First-principles data

Ag₄Bi₂O₅ in Pnna, no. 52 by GW (G₀W₀@HSE06) => calculated band gap 3.13 eV
CdZnTeS in R3m, no. 160 by hybrid DFT (HSE06) => calculated band gap 1.54 eV
RbK₂Ag₃Sb₂ in R-3m, no. 166 by hybrid DFT (HSE06) => calculated band gap 1.64 eV
Cs₂CoO₃ in Cmce, no. 64 by hybrid DFT (HSE06) => calculated band gap 3.06 eV
NaNbO₂ in P6₃/mmc, no. 194 by hybrid DFT (HSE06) => calculated band gap 2.28 eV
palladium diarsenide (PdAs₂) in C2/c, no. 15 by hybrid DFT (HSE06) => calculated band gap 0.82 eV
Na2O2 in Immm by hybrid DFT (HSE06) => calculated band gap 3.93 eV
HfZr₂C₃ in P-3m1, no. 164 by OFR2 => calculated band gap 0.00 eV